{"formula": "NiAu2", "case": "thin (001)-oriented layer, about 13 Å thick", "xc": "r²SCAN", "magnetic moment [μB per atom]": 0.21}
{"formula": "rhombohedral ScVO3", "sg": "R-3", "case": "(11-20) surface plane, 10.3 Å film", "xc": "HSE", "magnetic moment [μB per atom]": 0.40}
{"formula": "trigonal CoRe2O8", "sg": "P-3m1", "case": "two-dimensional structure, 1 layer", "xc": "LDA", "magnetic moment [μB per atom]": 0.27}
{"formula": "tetragonal RhCo2Pt", "sg": "I-4m2", "xc": "r²SCAN", "magnetic moment [μB per atom]": 1.33}
{"formula": "triclinic Co3NiPt4", "sg": "P1", "xc": "r²SCAN", "magnetic moment [μB per atom]": 1.05}
{"formula": "hcp Ni", "sg": "P63/mmc", "case": "(10-11) surface, 3.7 Å film", "xc": "GGA-PBEsol", "magnetic moment [μB per atom]": 0.70}
{"formula": "CoPt2Cu", "case": "thin (110)-oriented layer, about 8 Å thick, with Ir for the outermost Co", "xc": "HSE", "magnetic moment [μB per atom]": 0.58}
{"formula": "Mn2GeO4", "case": "thin (010)-oriented layer, about 14 Å thick, with Co for the outermost Mn", "xc": "GGA-PBEsol", "magnetic moment [μB per atom]": 1.19}
{"formula": "hexagonal DyAgPb", "sg": "P63mc", "case": "(10-10) surface plane, 4.1 Å film", "xc": "GGA-PBEsol", "magnetic moment [μB per atom]": 1.60}
{"formula": "W7Cr6", "sg": "R-3m", "case": "(10-11) surface, 4.1 Å film", "xc": "r²SCAN", "magnetic moment [μB per atom]": 0.94}
{"formula": "orthorhombic Pd3Ni5", "sg": "Cmmm", "xc": "r²SCAN", "magnetic moment [μB per atom]": 0.62}
{"formula": "monoclinic Mn2Fe3Co2", "sg": "C2/m", "case": "(110) surface plane, 7.6 Å film", "xc": "GGA-PBEsol", "magnetic moment [μB per atom]": 1.92}